First-principles data

1. Sr6PdAu2N in P21/c: r2SCAN N(E_F) including spin-orbit coupling 0.62 per eV per atom
2. Tc2Br3F3 in P2/c, no. 13: r²SCAN+rVV10 shifted to the HSE06 gap theoretical onset energy in excess of the band gap E_g 0.04 eV, direct optical absorption onset E_onset at 10 μm⁻¹ 2.58 eV, direct contribution to the absorption coefficient at 589 nm 0.00 per μm, ideal solar cell efficiency for a 0.5 μm thick absorber with direct absorption only 11.4 %